First-principles data

orthorhombic CaGe₂Si₂Zr (Imm2, orthorhombic) was studied in PET-MAD-S 1.6 (machine-learned potential), where its ΔEf equals -0.3 eV atom⁻¹.
hexagonal C₂SiTa (P6₃mc, hexagonal) was studied in PET-OMAD-S (machine-learned potential), where its ΔEf equals 0.1 eV atom⁻¹.